Simulation summary

compound	space group	case	functional	sulfur adsorption energy E_ads at the HSE06-D4 level [eV]
epsilon1-copper germanide	Pmmn	(001) slab	the study of adsorption in HSE06+D4 (starting from r2SCAN's structures)	-0.95